Calculated properties

1. wurtzite AlN (space group P63mc), Sc on Al's site next to Si on Al's site, in its lowest form at each charge: r2SCAN (remark: not checked against measurements) transition level ε(-1/0) measured from the VBM 4.71 eV, pressure dependence of the (0/-1) level above EV, d(ET − EV)/dP 19 meV/GPa, pressure coefficient of EC − ε(0/-1) 23 meV/GPa
2. Mg-doped GaAlAs2 (P-4m2, 3.12% of Al sites substituted, 3.4×10²⁰ cm⁻³), ordered alloy, neutral dopants in a periodic supercell, undoped r2SCAN lattice parameters, without SOC: TASK on r²SCAN geometries (remark: not checked against measurements) EF depth below EV (undoped host in the RBA, same hole density p) 0.126 eV, DOS(EF) of the pristine host under equivalent rigid-band hole doping 4.5e+21 per eV per cm³
3. gas-phase abstraction pathway from Hf(CH3O)4 + O to Hf(CH3O)3(HCHO) + OH: r²SCAN-D4//ωB97X-D3(BJ) (remark: the same calculation in ωB97M-V missed its lab check on transition metals' reaction enthalpies) reaction enthalpy ΔHr (298 K) -62.0 kJ mol⁻¹
4. amorphous Ga-Zn-O with Ga:Zn = 5:1, O atom (neighbours Ga at 1.85 Å (which has 4 O), Ga at 1.90 Å (4 O), Ga at 1.94 Å (3 O); 2.88 Å from the defect) at an O vacancy (charge 0; the missing O was bonded to 2 Ga and 1 Zn; nearest metals Ga at 1.6 Å, Ga at 1.7 Å, Zn at 2.6 Å, Ga at 3.0 Å and Ga at 3.3 Å): r²SCAN ΔSCF (remark: not checked against measurements; a learned potential made the glass) O 1s binding energy relative to the average for oxygen in the defect-free film 0.45 eV
5. ZrSi2 (space group Cmcm), dissolved Na, rich limits set by the pure elements or spontaneous vacancies, ignoring other compounds: r2SCAN (remark: this method missed its lab check) activation energy for Si-vacancy-mediated diffusion at equilibrium under Zr-rich conditions, referenced to the most stable site 1.29 eV, activation energy for Si-vacancy-mediated diffusion at equilibrium under Si-rich conditions, referenced to the most stable site 2.49 eV
6. wurtzite zinc(II) oxide, interstitial Li atom adjacent to a Cu atom occupying a Zn lattice site, charge +1, C1 symmetry, local vibrational mode: the highest of 2, mainly a stretch of O-Li: r2SCAN (remark: its lab check passed, but had no case like this; may lie within the host's longitudinal optical band) harmonic frequency 612 cm⁻¹, ω_harm (⁶Li substituted for ⁷Li at the defect Li) 634 cm⁻¹, harmonic frequency ω with an O atom 1.88 Å away from the defect's Li labeled as ¹⁸O instead of ¹⁶O 602 cm⁻¹
7. WSi2 (space group I4/mmm), F trapped at a vacancy of W, F next to 1 Si: r2SCAN smallest ħω of the three localized F modes in a rigid host lattice 31 meV, F vibrational energy ħω (middle of three modes, frozen host lattice) 31 meV, vibrational quantum hν of F in a rigid host (stiffest of three modes) 67 meV
8. NH3* → NH2* + H* on Ir(211) already carrying 9.1 × 10¹⁴ NH/cm², slab area 1.09 × 10⁻¹⁴ cm² per cell: RPBE//rev-vdW-DF2 (remark: the layer rearranges into a higher form than its reference, and a lower one may exist) activation barrier for the back reaction starting from separately adsorbed products 0.84 eV
9. dissociation of adsorbed AlH(CH2CHCH2) into adsorbed AlH and CH2CHCH2 on the Al-terminated NiAl(100) surface: r²SCAN+rVV10//rev-vdW-DF2 (remark: this method puts whole depositions too far uphill) ΔE_rxn (species adsorbed separately) -0.69 eV
10. adsorbate-free β-Si3N4(0001), C atom (bonded to 3 H and Al) of intact adsorbed AlMe2(OiPr), surface concentration Γ = 0.67 nm⁻²: HSE06 ΔSCF on r²SCAN+rVV10 geometries (remark: not checked against measurements; the surface is metastable, as it has a lower form; at best metastable, as a reacted form is lower) core-level C 1s binding-energy shift (relative to C bonded to 3 H and Al in gaseous AlMe2(OiPr), 1.95 Å from its heavy neighbour) 0.67 eV
11. GaN (wurtzite), Be content 16.7% and Ge content 16.7% of cation sites, zero stress, one Ga32Be8Ge8N48 special quasirandom structure (SQS): r²SCAN+rVV10 average Z*_Born(N) for directions perpendicular to c -2.57 e, average cc component of the Born effective charge tensor of N -2.70 e
12. elementary step Mo(CO)6* → Mo(CO)5* + CO* on Mo(321) at an O precoverage of 10.8 nm⁻², in-plane cell area 1.67 nm²: r²SCAN+rVV10//rev-vdW-DF2 (remark: the same calculation in rev-vdW-DF2 missed its lab check on clean surfaces' barriers; the layer rearranges into a higher form than its reference, and a lower one may exist; any barrier to entering the layer is left out) saddle-point energy with respect to the gaseous reactant -0.63 eV